First-principles data

crystal  space group  theory  electron band mass [m₀]
RaSrSeTe  R3m  r2SCAN meta-GGA  0.40